First-principles data

compound; space group; method; imaginary part of the dielectric constant due to interband transitions at 0.5 eV; imaginary part of the dielectric constant due to interband transitions at 0.75 eV; imaginary part of the dielectric constant due to interband transitions at 1 eV; imaginary part of the dielectric constant due to interband transitions at 1.25 eV; imaginary part of the dielectric constant due to interband transitions at 1.5 eV; imaginary part of the dielectric constant due to interband transitions at 2 eV
Sn2Pt3Ca; P6/mmm; r2SCAN; 27; 28; 20; 23; 22; 15